Crystal; Space group; Theory; ΔH_f [eV/atom]
orthorhombic ordered ZnS0.25Se0.5Te0.25; Pmm2, no. 25; WC; -0.56